Simulation summary

## stishovite (silica), 4 GPa
PBEsol results
density: 4.286 g/cm³
mean distance to the nearest neighbour: 1.762 Å
shortest distance from Si to another atom: 1.762 Å
lab value: SiO2 (stishovite, P42/mnm) at ambient pressure: density = 4.28 g/cm³ (calculated from X-ray cell)